Simulation summary

a 2-atom Pt cluster on monolayer 1T-PtSe2, lowest heaped or upright form by r²SCAN+rVV10 → shortest intracluster Pt–Pt distance 2.35 Å, shortest distance to a surface Se atom 2.55 Å, total Bader charge of the cluster -0.13 e, Hirshfeld net spin population N↑ − N↓ of the cluster 1.6 μB, E_adh (vs. isolated cluster at its as-adsorbed geometry, positive if bound) 2.28 eV
cluster of 3 Pt atoms on the bare RuAl(110) surface, most favorable lying-down configuration by PBEsol → shortest intracluster Pt–Pt distance 2.60 Å, shortest distance to a surface Al atom 2.41 Å, total Bader charge of the cluster -2.60 e, Hirshfeld net spin population N↑ − N↓ of the cluster 0.0 μB, E_adh (vs. isolated cluster at its as-adsorbed geometry, positive if bound) 12.38 eV